Calculated properties

SCAN+rVV10 predicts that a substitutional lutetium impurity at the platinum site in niggliite (PtSn) (site fraction 1/16) has a mean density of states in a window of roughly ±0.4 eV centred on E$_F$ of 0.399 states/eV per atom.